Computed values

SnPbGeSi (I212121) by r2SCAN meta-GGA → energy of formation 0.18 eV/atom
ordered RbVBr0.5Cl2.5 (Amm2) by MACE-MPA-0 (machine-learned potential) (remark: not the ground state) → volume 27.7 Å³/atom
AlBiSe (P21/m) by HSE06+D3(BJ) → energy of formation -0.47 eV/atom
Sn2GeSSe5 (P3m1) by r2SCAN+rVV10 → calculated smallest direct gap 0.645 eV
Co2RhNi3Mg6 (Immm) by BLYP → density of states within about 0.4 eV of the Fermi level 0.982 states/eV per atom
Zr2CuAs4 (P-4m2) by MACE-MPA-0 (machine-learned potential) → lowest optical phonon at the zone centre (negative if imaginary) 82.62 cm⁻¹
Cs2Mg2SbBi (P4mm) by r2SCAN meta-GGA → density 4.742 g/cm³, mean distance to the nearest neighbour 3.265 Å, lattice constant a 4.986 Å, lattice constant c 9.089 Å, mean distance from the Cs site to its 13 nearest neighbours 4.128 Å
MgCd2O3 (P-3m1), (0001) in-plane biaxial strain of -0.75% by DFT (PBEsol) → volume 11.7 Å³/atom
Sr3Ga2SnSi (Imm2), +1.5% shear strain between [001] and [100] by r2SCAN meta-GGA → density of states within about 0.2 eV of the Fermi level 0.277 states/eV per atom, energy relative to the unstrained cell 0.634 meV/atom, shear stress 0.465 GPa
CsCuSi2 (P42/mmc) by DFT (PBEsol) → volume 45.3 Å³/atom
Pb2SnS3 (P21/m) by DFT (PBEsol) → volume 25.0 Å³/atom
SrCd2O3 (P-3m1) by HSE06 hybrid DFT → calculated smallest direct gap 2.013 eV